{"compound": "Sr3GeN3", "space_group": "R-3, rhombohedral", "method": "DFT (PBEsol)", "atomic volume [Å³/atom]": 18.5}
{"compound": "Rb2SCl6", "space_group": "Fm-3m", "system": "+1% uniaxial strain along [111]", "method": "B1WC", "calculated band-gap energy [eV]": 3.05}
{"compound": "Li2CdTi6C3", "space_group": "Cm, monoclinic", "method": "DFT (PBEsol)", "incompressibility [GPa]": 89}
{"compound": "YPb2BiO6", "space_group": "C2/m, monoclinic", "method": "DFT (r2SCAN)", "remark": "without LO-TO splitting", "maximum zone-center phonon frequency (no LO-TO splitting) [cm^-1]": 664}
{"compound": "ZrPtO4", "space_group": "I41md, tetragonal", "method": "MS-B86bl", "directional harmonic mean hole mass ⟨1/mh*⟩⁻¹ [mₑ]": 1.623}
{"compound": "Pd8Ga", "space_group": "I4/mmm, tetragonal", "method": "DFT (PBEsol)", "incompressibility [GPa]": 199}
{"compound": "ordered PbGe0.25Sn0.75", "space_group": "Amm2, orthorhombic", "method": "DFT (PBEsol)", "atomic volume [Å³/atom]": 36.4}
{"compound": "MgSbSe2I", "space_group": "C2/m", "method": "HISS", "calculated band-gap energy [eV]": 2.19}
{"compound": "CdPbBr6", "space_group": "R-3, rhombohedral", "method": "SevenNet-l3i5 (machine-learned potential)", "modulus of rigidity (Hill average) [GPa]": 5.32, "E_Hill [GPa]": 13.96, "elastic constant C11 [GPa]": 14.87, "elastic constant C12 [GPa]": 6.43, "elastic constant C13 [GPa]": 14.50, "elastic constant C33 [GPa]": 34.46}
{"compound": "Mn2FeB2", "space_group": "Cmmm, orthorhombic", "method": "PET-OMat-S (machine-learned potential)", "E_f [eV/atom]": -0.36}
{"compound": "Sc6Bi2SbS3", "space_group": "C2/m, monoclinic", "system": "+0.8% uniaxial strain along [010]", "method": "DFT (PBEsol)", "electronic density of states near the Fermi level (within about 0.4 eV) [states/eV per atom]": 0.532, "total energy per atom referenced to zero strain [meV per atom]": 0.427, "uniaxial stress σ (positive in tension) [GPa]": 0.780}
{"compound": "Sn2C3", "space_group": "I-4m2", "method": "MACE-MPA-0 (machine-learned potential)", "atomic volume [Å³/atom]": 14.0}
{"compound": "Sn7Se5Te2", "space_group": "R-3m, rhombohedral", "method": "DFT (r2SCAN)", "E_f [eV/atom]": -0.36}
{"compound": "Y3PdZn2", "space_group": "P4/mmm", "method": "TPSS", "calculated band-gap energy [eV]": 0.00}
{"compound": "ordered Sr0.5Ca0.5CdSn", "space_group": "P3m1, trigonal", "method": "DFT (r2SCAN)", "lowest optical phonon frequency at Γ (imaginary shown as negative) [cm^-1]": 70.51}
{"compound": "ordered In0.5Al0.5P0.25Sb0.75", "space_group": "Pmm2, orthorhombic", "method": "TM", "directional harmonic mean hole mass ⟨1/mh*⟩⁻¹ [mₑ]": 0.146}
{"compound": "Cu4Al3GaGe4", "space_group": "I4mm", "method": "LAK", "remark": "doubtful: it includes the strain energy of another functional's geometry", "E_f [eV/atom]": 0.11}
{"compound": "SnHgS2", "space_group": "R3m, rhombohedral", "method": "GLLB-SC", "calculated minimum direct band gap [eV]": 1.357}
{"compound": "Ti3Cu2", "space_group": "I4/mmm, tetragonal", "system": "at 4 GPa", "method": "AM05", "electronic density of states near the Fermi level (within about 0.2 eV) [states/eV per atom]": 1.016}
{"compound": "ordered Hf0.5Zr0.5SnAs", "space_group": "P4mm, tetragonal", "method": "DFT (r2SCAN)", "E_f [eV/atom]": -0.56}
{"compound": "La2Lu4CuAg", "space_group": "I4mm, tetragonal", "method": "optPBE-vdW", "calculated band-gap energy [eV]": 0.00}
{"compound": "Pb5CdS6", "space_group": "P-3m1, trigonal", "method": "GLLB-SC", "directional harmonic mean hole mass ⟨1/mh*⟩⁻¹ [mₑ]": 0.258}
{"compound": "CdI2-type VI2", "system": "+3% uniaxial strain along [1-100]", "method": "r²SCAN+D3(BJ)", "atomic volume [Å³/atom]": 32.8}
{"compound": "VWIrAu", "space_group": "Pmmm, orthorhombic", "method": "PET-OMat-S (machine-learned potential)", "E_f [eV/atom]": -0.04}